At the PBEsol level, ScPd5H4 [C2] shows a phonon-limited resistivity at 300 K of 19.9 μΩ cm.
At the PBEsol level, Sc2InC [P63/mmc] shows a phonon-limited resistivity at 300 K of 31.0 μΩ cm.